ligand-exchange pathway from WBr5 + BH3 to WHBr4 + BH2Br in the gas phase by collision theory for hard spheres 5 Å across (remark: not checked against measurements; no saddle was found, and the real rate may be far lower; a second search found a slower path, over a saddle) => log10 of an upper bound on the rate constant in cm³ molecule⁻¹ s⁻¹ (100 °C, high-pressure limit) -9.2, log10 of an upper bound on the rate constant in cm³ molecule⁻¹ s⁻¹ (200 °C, high-pressure limit) -9.2, log10 of an upper bound on the rate constant in cm³ molecule⁻¹ s⁻¹ (300 °C, high-pressure limit) -9.1, log10 of an upper bound on the rate constant in cm³ molecule⁻¹ s⁻¹ (400 °C, high-pressure limit) -9.1
amorphous InGaZnO4 generated with a cooling rate of 270 K/ps, O atom (bonded to 1 In, 1 Ga and 2 Zn; 2.76 Å from the defect) at an O vacancy holding one H (charge -1; as H on metal; the missing O was bonded to 1 In, 1 Ga and 2 Zn; nearest metals Ga at 1.9 Å, Zn at 2.1 Å, In at 2.3 Å, Ga at 2.4 Å and Zn at 2.5 Å) by r2SCAN meta-GGA (remark: not checked against measurements; a learned potential made the glass; metals trap two of the electrons, and in HSE06 such forms are almost never as stable as charge +1; without the cell's charged background, about 0.2 eV higher per unit of positive charge; with the core hole its sign may differ) => initial-state O 1s binding-energy shift (relative to its element's mean in the defect-free film) -0.09 eV, initial-state O 1s binding-energy shift (relative to the same atom without the defect) 0.03 eV
gas-phase dissociative ionization e⁻ + SnH3(OMe) → SnH3⁺ + OCH3 + 2 e⁻ by B2GP-PLYP-D3(BJ)//ωB97X-D3(BJ) (remark: not checked against measurements) => thermochemical threshold energy at 0 K 10.87 eV
gaseous Zn(CH2SiMe3)Cl⁺, doublet, cation of: chloro(trimethylsilylmethyl)zinc by ωB97X-D3(BJ) => Hirshfeld charge on the Zn atom 0.62 e, Hirshfeld charge on the trimethylsilylmethyl ligand 0.58 e, Hirshfeld charge on the Cl atom -0.20 e, Hirshfeld spin population on the Zn atom 0.12, Hirshfeld spin population on the trimethylsilylmethyl ligand 0.85, Hirshfeld spin population on the Cl atom 0.03
missing oxygen atom in amorphous In-Ga-Zn oxide with In, Ga and Zn in the atomic ratio 3:2:1, 174-atom sample no. 2 by r2SCAN meta-GGA (remark: a learned potential made the glass; not checked against measurements; the RPA puts such levels lower in energy; corrected for the glass's own relaxation) => transition level below conduction band (+2/0, between each charge's most stable site) -0.12 eV
ligand-exchange pathway from MoOF4 + SiH2Cl2 to MoH(O)F3 + SiHCl2F in the gas phase by ωB97M-V//ωB97X-D3(BJ) (remark: not checked against measurements) => activation enthalpy at 298 K (from separated reactants, singlet path) 71.6 kJ/mol
hydrogen-covered silicon (001)-2×1 surface containing nonrebonded SB steps, reaction GeH2(g) + H* → GeH3* (insertion in a surface bond) at a surface Si atom at a step's edge, 4.73 nm² cell by ωB97M-V//r2SCAN+rVV10 (remark: not checked against measurements) => adsorption energy before reaction (negative if bound) -0.76 eV, reaction energy (from the separated reactants to the product) -1.89 eV
*CCHCHC(CH)CHC → *CCHCHC(C)CHC + *H over Ru(0001) by harmonic transition-state theory on RPBE//rev-vdW-DF2 => log10 of the forward rate constant in s⁻¹ (200 °C) 12.4, log10 of the forward rate constant in s⁻¹ (300 °C) 12.6, log10 of the forward rate constant in s⁻¹ (400 °C) 12.8, log10 of the backward rate constant in s⁻¹ (300 °C, per site at unit coverages) 10.2
gaseous PH(iPr)⁺, rearranged, cation of: hydrido(isopropyl)phosphorus by ωB97M-V//ωB97X-D3(BJ) => ground-state spin multiplicity 1
Si40O70 model of amorphous SiOₓ with x = 1.75, reaction Si-O + HF → Si-F + H-O of one molecule with one Si-O bond, at the bond with the lowest transition state found by r2SCAN+rVV10 (remark: barely checked against measurements; the glass is a bond-switching model; probably about 0.2 eV too low, to judge by coupled cluster on molecules) => activation barrier (from the molecule's lowest state beside the bond) 0.69 eV
reaction HF + Si(OH)2(OSiH3)2 → H2O + SiF(OH)(OSiH3)2 in aqueous solution, undissociated molecules at 1 mol/L in pure water, no explicit solvent by DLPNO-CCSD(T)/CBS//B3LYP-D4 plus ωB97M-V/SMD solvation (remark: checked against only a few measurements; the continuum hydrates HF too weakly) => Gibbs energy of reaction at 25 °C -32.2 kJ/mol
hydroxylated m-HfO2(-111) slab with 2.3 singly coordinated and 2.3 bridge-bonded OH groups per nm² of surface, C atom (bonded to 3 H and In; one of 2 alike) of intact adsorbed InMe3, coverage 0.76 per nm² by r2SCAN+rVV10 => bond length C-H 1.09 Å, bond length C-In 2.16 Å, height above the adsorbate-free surface's top heavy atom 2.5 Å